DFT results

Task: estimate the mBEEF result for Cu3Si (Pmm2) (remark: doubtful: it includes the strain energy of another functional's geometry).
Answer: energy of formation 0.01 eV per atom
In experiments on Cu3Si (phase not stated), the formation enthalpy is -13.6 kJ/mol.

Q: What does GGA-PBEsol give for Ta5Mo (P4/mmm)?
A: The lowest optical phonon at the zone centre (negative if imaginary) is 50.45 cm⁻¹.

Q: What does HSE06 give for PbHgS2 (No. 164)?
A: The computed smallest direct gap is 1.306 eV.

Task: estimate the EAM (force field) result for AlCu (No. 191) (+1.2% [1-100] uniaxial strain).
Answer: energy relative to the unstrained cell 0.620 meV/atom and uniaxial stress, positive in tension 1.125 GPa

Task: estimate the LDA result for MoMnFeAl (No. 99) ((100) biaxial strain, ε = +3.6%).
Answer: density of states within about 0.2 eV of the Fermi level 0.489 states/eV per atom, mean Fermi velocity 2.607 10⁵ m/s, energy relative to the unstrained cell 39.73 meV/atom and mean in-plane stress, positive in tension 14.35 GPa

Task: estimate the r²SCAN result for Ga2Al3Sb3As2 (Imm2).
Answer: volume 26.5 Å³ per atom

Task: estimate the GGA-PBEsol result for Ag2HfCl2Br4 (No. 12).
Answer: static permittivity 10.2

Q: What does HSE06 give for TaMo8 (No. 139) (remark: without LO-TO splitting)?
A: The top optical phonon is 296 cm⁻¹.

Task: estimate the r²SCAN result for caesium auride oxide (No. 194).
Answer: energy of formation -0.86 eV per atom

Q: What does MACE-MPA-0 (machine-learned potential) give for cobalt monoboride (No. 63) ([010]–[100] shear strain: +1.12%) (remark: without LO-TO splitting)?
A: The top optical phonon is 670 cm⁻¹.

Task: estimate the vdW-DF result for Sc2RuCo3 (No. 166).
Answer: density of states within about 0.2 eV of the Fermi level 1.141 states/eV per atom, spin polarisation near the Fermi level -31.89 % and largest spin moment on one atom 0.776 μB

Task: estimate the mBEEF result for VCu3 (No. 139).
Answer: density of states within about 0.4 eV of the Fermi level 0.628 states/eV per atom

Task: estimate the PBE0 result for Sc3In2Al2N7 (No. 166) ((0001) biaxial strain, ε = +1%).
Answer: computed smallest direct gap 3.098 eV, energy relative to the unstrained cell 3.479 meV/atom and mean in-plane stress, positive in tension 5.103 GPa

Q: What does HSE06 give for Cu2Al (No. 139) (lattice parameters set to Au2Al values)?
A: The computed band gap is 0.00 eV.

Task: estimate the MACE-MPA-0 (machine-learned potential) result for B3AlP3As (No. 38).
Answer: volume 14.1 Å³ per atom

Task: estimate the WC result for Cd2Fe3Si (No. 166) ((0001) biaxial strain, ε = +2.4%).
Answer: density of states within about 0.2 eV of the Fermi level 0.868 states/eV per atom, spin polarisation near the Fermi level -56.47 % and largest spin moment on one atom 2.191 μB

Task: estimate the LDA (VWN) result for ZrMoS3Te (No. 156).
Answer: density of states within about 0.2 eV of the Fermi level 0.734 states/eV per atom and largest spin moment on one atom 0.000 μB

Q: What does r²SCAN give for CuZnSb (No. 63)?
A: The computed band gap is 0.00 eV.

Task: estimate the mBEEF result for VTaNbIr (No. 216) (lattice parameters set to TiTaNbIr values).
Answer: computed band gap 0.00 eV

Task: estimate the r2SCAN+D3(BJ)-ATM+SOC result for KLuSe2 (No. 164) ((10-10) biaxial strain, ε = -2%).
Answer: energy relative to the unstrained cell 6.512 meV/atom and mean in-plane stress, positive in tension -1.935 GPa

Task: estimate the GGA-PBEsol result for ZnTlAlS3Te (No. 1).
Answer: bulk modulus 40 GPa

Q: What does PBEsol+DMFT give for GeCu2O4 (Fddd)?
A: The largest lasting moment of a d shell in the paramagnet is 0.856 μB and the largest instantaneous moment of a d shell is 0.939 μB.

Task: estimate the rev-vdW-DF2 result for AuPbBi (F-43m).
Answer: lowest optical phonon at the zone centre (negative if imaginary) 68.14 cm⁻¹

Q: What does HSE06 give for Ag2CoBr4 (I-42m)?
A: The computed band gap is 3.45 eV.

Q: What does r²SCAN give for SbFeO3 (Pm) (remark: not the ground state; doubtful)?
A: The mean electron mass is 2.61 electron masses.

Task: estimate the HSE06 result for ordered ZnS0.4Se0.6 (No. 166).
Answer: energy of formation -0.58 eV per atom

Task: estimate the r²SCAN result for CoPd5 (Cmmm) (remark: without LO-TO splitting).
Answer: top optical phonon 219 cm⁻¹

Q: What does rev-vdW-DF2 give for Cs4Au2PAs (No. 38)?
A: The volume is 36.0 Å³ per atom.

Task: estimate the LDA result for Ag2B (No. 164).
Answer: volume 13.1 Å³ per atom

Q: What does GGA-PBEsol give for CsFeF6 (No. 166) (lattice parameters set to CsOsF6 values)?
A: The net moment is 0.38 μB per atom.

Task: estimate the HSE06 result for O1-nickel(IV) oxide (No. 164).
Answer: computed band gap 2.12 eV

Task: estimate the GFN1-xTB (tight binding) result for WSi5C6 (No. 156).
Answer: lowest optical phonon at the zone centre (negative if imaginary) 67.12 cm⁻¹